Calculated properties

* orthorhombic CaCrO$_4$ (space group Cmcm): r2SCAN meta-GGA frequency of the strongest IR mode 854 1/cm, highest infrared intensity among the vibrational modes 1144 km/mol, combined IR intensity of all vibrational modes 3767 km/mol, highest polar LO phonon frequency 1026 1/cm
* triclinic C$_2$H$_9$FeNO$_7$P$_2$ (space group P$\bar{1}$): r2SCAN+U+rVV10 and HSE06 frequency of the strongest IR mode 2537 1/cm, highest infrared intensity among the vibrational modes 4789 km/mol, combined IR intensity of all vibrational modes 19184 km/mol, highest polar LO phonon frequency 3528 1/cm
* MgIn2N2 (space group R-3m): r2SCAN meta-GGA frequency of the strongest IR mode 374 1/cm, highest infrared intensity among the vibrational modes 3735 km/mol, combined IR intensity of all vibrational modes 6074 km/mol, highest polar LO phonon frequency 547 1/cm
* orthorhombic Ca$_3$Cu$_2$O$_5$ (space group Immm): PBEsol+U frequency of the strongest IR mode 509 1/cm, highest infrared intensity among the vibrational modes 1513 km/mol, combined IR intensity of all vibrational modes 6327 km/mol, highest polar LO phonon frequency 682 1/cm
* orthorhombic IrF$_4$ (space group Fdd2): r2SCAN and HSE06 frequency of the strongest IR mode 518 1/cm, highest infrared intensity among the vibrational modes 374 km/mol, combined IR intensity of all vibrational modes 1116 km/mol, highest polar LO phonon frequency 713 1/cm
* hexagonal Cs$_3$Y$_2$I$_9$ (space group P6$_3$/mmc): r2SCAN+rVV10 and r2SCAN frequency of the strongest IR mode 187 1/cm, highest infrared intensity among the vibrational modes 537 km/mol, combined IR intensity of all vibrational modes 1101 km/mol, highest polar LO phonon frequency 203 1/cm
* BaCu2F8 (space group C2): r2SCAN meta-GGA frequency of the strongest IR mode 634 1/cm, highest infrared intensity among the vibrational modes 470 km/mol, combined IR intensity of all vibrational modes 1817 km/mol, highest polar LO phonon frequency 686 1/cm
* trigonal SrAl$_2$C$_2$ (space group P$\bar{3}$m1): r2SCAN meta-GGA frequency of the strongest IR mode 555 1/cm, highest infrared intensity among the vibrational modes 4256 km/mol, combined IR intensity of all vibrational modes 6712 km/mol, highest polar LO phonon frequency 704 1/cm
* Ca3MoN3 (space group Cmcm): r2SCAN+U and PBEsol+U frequency of the strongest IR mode 372 1/cm, highest infrared intensity among the vibrational modes 2006 km/mol, combined IR intensity of all vibrational modes 8359 km/mol, highest polar LO phonon frequency 774 1/cm
* orthorhombic Ba$_3$SiS$_5$ (space group Pnma): r2SCAN+rVV10 and r2SCAN frequency of the strongest IR mode 549 1/cm, highest infrared intensity among the vibrational modes 665 km/mol, combined IR intensity of all vibrational modes 3479 km/mol, highest polar LO phonon frequency 577 1/cm
* cubic Zn$_8$Se$_7$S (space group F$\bar{4}$3m): r2SCAN meta-GGA frequency of the strongest IR mode 205 1/cm, highest infrared intensity among the vibrational modes 1900 km/mol, combined IR intensity of all vibrational modes 3021 km/mol, highest polar LO phonon frequency 290 1/cm
* Ag(O2)F (space group Cmcm): r2SCAN+rVV10 and HSE06 frequency of the strongest IR mode 156 1/cm, highest infrared intensity among the vibrational modes 91.8 km/mol, combined IR intensity of all vibrational modes 327 km/mol, highest polar LO phonon frequency 1418 1/cm
* CrSnRuO6 (space group P42nm): PBEsol+U frequency of the strongest IR mode 481 1/cm, highest infrared intensity among the vibrational modes 3684 km/mol, combined IR intensity of all vibrational modes 11043 km/mol, highest polar LO phonon frequency 721 1/cm
* MgBeSe2 (space group Cm): r2SCAN meta-GGA frequency of the strongest IR mode 382 1/cm, highest infrared intensity among the vibrational modes 432 km/mol, combined IR intensity of all vibrational modes 1725 km/mol, highest polar LO phonon frequency 521 1/cm
* monoclinic GdLu$_3$S$_6$ (space group P2$_1$/m): r2SCAN and PBEsol frequency of the strongest IR mode 186 1/cm, highest infrared intensity among the vibrational modes 1286 km/mol, combined IR intensity of all vibrational modes 4675 km/mol, highest polar LO phonon frequency 355 1/cm
* monoclinic NaAg(CN)$_2$ (space group C2/c): r2SCAN meta-GGA frequency of the strongest IR mode 2206 1/cm, highest infrared intensity among the vibrational modes 245 km/mol, combined IR intensity of all vibrational modes 653 km/mol, highest polar LO phonon frequency 2215 1/cm
* Pd2HfF8 (space group C2/m): r2SCAN and HSE06 frequency of the strongest IR mode 449 1/cm, highest infrared intensity among the vibrational modes 1095 km/mol, combined IR intensity of all vibrational modes 3555 km/mol, highest polar LO phonon frequency 603 1/cm
* tetragonal Ca$_2$MnF$_6$ (space group P4$_2$/mnm): r2SCAN+U and HSE06 frequency of the strongest IR mode 358 1/cm, highest infrared intensity among the vibrational modes 1001 km/mol, combined IR intensity of all vibrational modes 2417 km/mol, highest polar LO phonon frequency 504 1/cm
* monoclinic HfTeSe$_4$ (space group C2/m): r2SCAN+rVV10 and r2SCAN frequency of the strongest IR mode 102 1/cm, highest infrared intensity among the vibrational modes 953 km/mol, combined IR intensity of all vibrational modes 3377 km/mol, highest polar LO phonon frequency 232 1/cm
* La2Ti2O7 (space group Cmc21): r2SCAN meta-GGA frequency of the strongest IR mode 211 1/cm, highest infrared intensity among the vibrational modes 3207 km/mol, combined IR intensity of all vibrational modes 15986 km/mol, highest polar LO phonon frequency 833 1/cm
* orthorhombic CsTlBr$_4$ (space group P2$_1$2$_1$2$_1$): r2SCAN+rVV10 and r2SCAN frequency of the strongest IR mode 185 1/cm, highest infrared intensity among the vibrational modes 46.2 km/mol, combined IR intensity of all vibrational modes 334 km/mol, highest polar LO phonon frequency 210 1/cm
* tetragonal FeCrTeO$_6$ (space group P4$_2$nm): r2SCAN+U and HSE06 frequency of the strongest IR mode 478 1/cm, highest infrared intensity among the vibrational modes 2505 km/mol, combined IR intensity of all vibrational modes 8139 km/mol, highest polar LO phonon frequency 792 1/cm
* orthorhombic K$_2$Pd$_3$S$_4$ (space group Fddd): r2SCAN meta-GGA frequency of the strongest IR mode 294 1/cm, highest infrared intensity among the vibrational modes 141 km/mol, combined IR intensity of all vibrational modes 787 km/mol, highest polar LO phonon frequency 315 1/cm
* monoclinic MgSeO$_3$·2H$_2$O (space group P2$_1$/c): r2SCAN meta-GGA frequency of the strongest IR mode 3389 1/cm, highest infrared intensity among the vibrational modes 1483 km/mol, combined IR intensity of all vibrational modes 9233 km/mol, highest polar LO phonon frequency 3620 1/cm